First-principles data

In2NiS4 (space group No. 82) by vdW-DF2 → density of states within about 0.2 eV of the Fermi level 0.590 states/eV per atom, spin polarisation near the Fermi level -83.79 %, largest spin moment on one atom 1.158 μB
MgNZr2 (space group No. 63) by rev-vdW-DF2 → density of states within about 0.2 eV of the Fermi level 0.535 states/eV per atom
BaRh2Sn (space group No. 194), -1% (10-10) biaxial strain by r²SCAN+SOC → density of states within about 0.2 eV of the Fermi level 0.646 states/eV per atom
AgF2 (space group No. 64), +0.5% (010) biaxial strain by HSE06+D3(BJ) → density of states within about 0.2 eV of the Fermi level 0.388 states/eV per atom, energy relative to the unstrained cell 0.256 meV/atom, mean in-plane stress, positive in tension 0.634 GPa
MoN2Ta3 (space group No. 156), +3% (0001) biaxial strain by PBEsol → density of states within about 0.2 eV of the Fermi level 0.493 states/eV per atom, energy relative to the unstrained cell 25.56 meV/atom, mean in-plane stress, positive in tension 10.87 GPa
CFeGaSc2 (space group No. 123) by HSE06 → density of states within about 0.2 eV of the Fermi level 0.474 states/eV per atom
Ag2CuIn2Ni (space group No. 156) by SOGGA → density of states within about 0.2 eV of the Fermi level 0.324 states/eV per atom
AsBiHgSe (space group No. 160), cell parameters taken from HgInAsSe by LDA → density of states within about 0.2 eV of the Fermi level 0.218 states/eV per atom, mean Fermi velocity 3.269 10⁵ m/s